Ca9Pt6H in R-3; r²SCAN; density 6.89 g/cm³; cohesive energy 4.34 eV/atom; states at Fermi level 0.364 per eV per atom
Ir4Zn2GaSi in R-3m; r²SCAN; density 15.54 g/cm³; energy above competing phases 6 meV/atom; cohesive energy 5.33 eV/atom; states at Fermi level 0.14 per eV per atom
Na3Cd2TaO6 in C2/m; r2SCAN+rVV10; density 6.40 g/cm³; energy above competing phases 41 meV/atom; cohesive energy 4.72 eV/atom
Ba7Ca16BeBr48 in P31m; r²SCAN; density 3.42 g/cm³; energy above competing phases 41 meV/atom; cohesive energy 3.89 eV/atom
Zr3SnN2 in P63/mmc; r²SCAN; density 7.54 g/cm³; cohesive energy 6.44 eV/atom; states at Fermi level 0.287 per eV per atom
Re23OsAl24Si24 in Amm2; r²SCAN; density 9.93 g/cm³; energy above competing phases 22 meV/atom; cohesive energy 5.78 eV/atom; states at Fermi level 0.11 per eV per atom
MgBe2(PO4)2 in P21/c; r²SCAN; density 2.91 g/cm³; cohesive energy 5.75 eV/atom
TaIr3Pd2 in P4mm; r²SCAN; density 18.07 g/cm³; energy above competing phases 61 meV/atom; cohesive energy 6.69 eV/atom; states at Fermi level 0.64 per eV per atom
half-Heusler MnIrSb in F-43m; r²SCAN; density 10.71 g/cm³; energy above competing phases 32 meV/atom; cohesive energy 4.67 eV/atom; states at Fermi level 0.52 per eV per atom
Na2HgSiO4 in Pc; r²SCAN; density 5.02 g/cm³; energy above competing phases 42 meV/atom; cohesive energy 4.31 eV/atom
Cs2AsSe2 in C2/m; r2SCAN+rVV10; density 4.31 g/cm³; energy above competing phases 32 meV/atom; cohesive energy 3.02 eV/atom
Sc4Co7Ge6 in Im-3m; r²SCAN; density 7.18 g/cm³; energy above competing phases -27 meV/atom; cohesive energy 4.80 eV/atom; states at Fermi level 0.30 per eV per atom
BaPbGaTaO6 in F-43m; r²SCAN; density 8.94 g/cm³; cohesive energy 5.81 eV/atom
Ba3SrTi4O12 in I4mm; r²SCAN; density 5.77 g/cm³; energy above competing phases 6 meV/atom; cohesive energy 6.45 eV/atom
Ti3Fe3Al2 in R-3m; r²SCAN; density 5.26 g/cm³; energy above competing phases 71 meV/atom; cohesive energy 4.68 eV/atom; states at Fermi level 0.66 per eV per atom
double perovskite La2MgZrO6; r²SCAN; density 6.13 g/cm³; energy above competing phases 4 meV/atom; cohesive energy 6.83 eV/atom